low-density amorphous InGaZnO4 (4.75 g/cm³), O atom (bonded to 2 Ga and 1 Zn at 1.80 to 2.12 Å), defect-free, melt-quenched sample 6 by LAK on r²SCAN geometries (remark: such values missed their lab check; a learned potential made the glass; the sign means little, as η is near 1) → ¹⁷O quadrupole coupling C_Q (eQV_zz/h) 4.95 MHz